Formula  Case  Method  Remark  Result
amorphous phase of InGaZnO4 (270 K/ps quench)  Zn atom (bonded to 4 O and 1 H; to 4 O without the defect; 2.10 Å from the defect) at interstitial H (charge -1; as H on metal; nearest metals Zn at 1.7 Å, In at 2.0 Å, Zn at 2.1 Å, Ga at 2.7 Å and Ga at 3.4 Å)  HSE06 on r2SCAN geometries  such values missed their lab check; a learned potential made the glass; usually not the lowest form at this charge  QCC C_Q for Zn-67 -24.3 MHz
amorphous In-Ga-Zn oxide (In:Ga:Zn = 1:1:2)  Zn atom (bonded to 5 O; 3.59 Å from the defect) at an O vacancy (charge +2; the missing O was bonded to 2 Ga and 1 Zn; nearest metals Ga at 2.1 Å, Zn at 2.4 Å, Zn at 3.1 Å, Ga at 3.2 Å and Zn at 3.5 Å)  LAK on r2SCAN geometries  such values missed their lab check; a learned potential made the glass; the sign means little, as η is near 1  QCC C_Q for Zn-67 19.0 MHz
amorphous In-Ga-Zn oxide (In:Ga:Zn = 1:1:4)  Zn atom (bonded to 4 O; 3.82 Å from the defect) at interstitial H (charge -1; as a hydroxyl; nearest metals Zn at 2.2 Å, Zn at 2.4 Å, Zn at 2.4 Å, Ga at 2.6 Å and In at 2.9 Å)  LAK on r2SCAN geometries  such values missed their lab check; a learned potential made the glass; it may ionize in a larger cell; metals trap two of the electrons, and in HSE06 such forms are almost never as stable as charge +1; the sign means little, as η is near 1  QCC C_Q for Zn-67 24.2 MHz
amorphous In-Zn oxide (In:Zn = 1:3)  Zn atom (bonded to 4 O; 2.64 Å from the defect) (the lower in coupling of 2 such) at interstitial H (charge +1; as a hydroxyl; nearest metals Zn at 2.5 Å, Zn at 2.5 Å, Zn at 2.6 Å, Zn at 2.6 Å and Zn at 2.6 Å)  r2SCAN meta-GGA  such values missed their lab check; a learned potential made the glass; includes a lasting rearrangement of the glass  QCC C_Q for Zn-67 -26.4 MHz; EFG tensor asymmetry 0.69